First-principles data

1. Ti3Mo3B4 (Amm2), (010) surface: r2SCAN surface energy 3.35 J/m²
2. ScHo3O6 (R-3), (0001) surface plane: r2SCAN surface energy 1.48 J/m²
3. FeCoAs4 (P2/m), (010) surface: r2SCAN surface energy 1.19 J/m²
4. Co15Mn2Th2 (R-3m), (11-20) surface plane: r2SCAN surface energy 2.08 J/m²
5. Nowotny–Juza ZnLiP, (331) surface plane: r2SCAN (remark: perhaps lowered by a distortion) surface energy 0.43 J/m²
6. half-Heusler RhScTe, (331) surface plane: r2SCAN (remark: may be polar) surface energy 1.27 J/m²
7. Bi2GeO5 (Cmc21), (111) surface plane: r²SCAN+rVV10 surface energy 1.07 J/m²
8. Tl2Au7 (R-3m), (01-18) surface plane: r2SCAN surface energy 0.62 J/m²